Computed values

According to RPBE on r2SCAN geometries, manganese at a substitutional site (MnOs) in hexagonal Os (osmium) in P6$_{3}$/mmc, hexagonal has a local magnetic moment on Mn of 1.15 μ_B. According to r2SCAN, the Mn-O pair (Mn on Cu's site and interstitial O) in CuAl2 in I4/mcm (θ phase structure, 96-site supercell, 3.84 Å apart, sharing 1 host neighbour, O beside 4 Al) (remark: the functionals find different magnetic states) has a local magnetic moment on Mn of 2.73 μ_B and a local magnetic moment on O of 0.01 μ_B. According to PBEsol, the manganese impurity atom on the (0001) facet of hexagonal Ru (ruthenium metal) in P6$_{3}$/mmc, hexagonal (unreconstructed vicinal (01$\bar{1}$9) surface with alternating A and B steps, mean terrace width 10.5 Å, Mn substituting for an edge Ru atom of the close-packed B step (triangular microfacet), one Mn per 8.1 Å of step length) has a local magnetic moment on Mn of 3.3 μ_B. According to optB86b-vdW on r2SCAN geometries, a manganese interstitial (Mn$_\text{i}$) in tetragonal Ta$_{4}$N$_{5}$ in I4/m, tetragonal has a local magnetic moment on Mn of 3.53 μ_B. According to optB86b-vdW on r2SCAN geometries, migration of the manganese interstitial in orthorhombic IrSi (iridium monosilicide) in Pnma, orthorhombic (lattice constants ordered as b < a < c) has a m_Mn, lowest-energy state of 1.55 μ_B. According to optB86b-vdW on r2SCAN geometries, vacancy-mediated manganese diffusion in trigonal V$_{2}$N (divanadium nitride) in P$\bar{3}$1m, trigonal (V-site substitutional–vacancy pair, vacancy also on the V site) has a m_Mn, lowest-energy state of 1.39 μ_B. At the PBEsol on r2SCAN geometries level, Mn migration by the interstitial mechanism in ZrC in Fm-3m shows a m_Mn at the TS of 0 μ_B.